Computed values

arsenic(III) selenide (As₂Se₃) in C2/m, monoclinic
functional: RS-DDH
calculated largest spacing between adjacent energy levels near the Fermi level: 0.832 eV
calculated HOMO-LUMO gap: 0.832 eV
measured: As2Se3 (amorphous): optical gap = 1.76 eV (298 K, Tauc gap)

YMg₇C₈N₁₆ in C2/m, monoclinic, intermediate pair
functional: SevenNet-0 (machine-learned potential)
E(pair) − E(isolated defects): 0.247 eV

Ga3Al2AsP3Sb in C2
functional: B1WC
calculated VBM–CBM gap: 1.57 eV

delta-Al₃Ni₂ in P3̄m1, trigonal, substitutional Cr on the Ni site (CrNi), site fraction 1/12
functional: HSE12s
DOS within ~0.4 eV of EF: 0.228 states/eV per atom
spin polarization near EF: 0.45 %
net μ_spin per cell: 4.046 Bohr magnetons
largest local magnetic moment (spin contribution): 3.638 Bohr magnetons

calcia (CaO) in P6₃/mmc, hexagonal, substitutional N on the O site (NO), site fraction 1/16
functional: r2SCAN50
remark: doubtful
calculated largest spacing between adjacent energy levels near the Fermi level: 6.238 eV
measured: undoped CaO (Fm-3m): band gap = 6.9 eV (direct, optical)

Ti2Pt3Cu3 in R32, Pd substituting for Pt, 1 in 12
functional: hybrid DFT (HSE06)
remark: doubtful: it includes the strain energy of another functional's geometry
energy of substitution: 0.51 eV

Pd₅Zn₆ in C2/m, monoclinic, (0 1 0)-oriented surface, film thickness 12.8 Å
functional: r2SCAN+D3(BJ)
surface formation energy: 1.57 J/m2

Hf₃PtSe₈ in C2/m, monoclinic, atomically thin sheet, 1 monolayer
functional: PET-OMAD-S+D3(BJ) (machine-learned potential)
formation energy per atom: -0.86 eV atom⁻¹

Sr₂Rh₄ZnSn₃ in C222, orthorhombic, substitutional Bi on the Sn site (BiSn) (5-fold site), site fraction 1/9
functional: hybrid DFT (HSE06)
DOS within ~0.4 eV of EF: 0.377 states/eV per atom

Ca₂PdCu₄Ge₃ in P4̄m2, tetragonal, neutral interstitial Ge (Geᵢ), supercell size: 30 atoms
functional: DFT (r2SCAN)
DOS within ~0.4 eV of EF: 0.360 states/eV per atom

Ti₃Au₄ in I4/mmm, tetragonal, (1 0 0)-oriented surface, film thickness 8.4 Å
functional: DFT (r2SCAN)
net spin moment: 0.28 μ_B/atom

Mn3As in P21/m, Al substituting for As, 1 in 8
functional: r2SCAN+rVV10
remark: doubtful: the run may have ended in a false, metastable or unconverged electronic or spin state
DOS within ~0.4 eV of EF: 0.577 states/eV per atom
spin polarization near EF: -31.55 %
net μ_spin per cell: 25.57 Bohr magnetons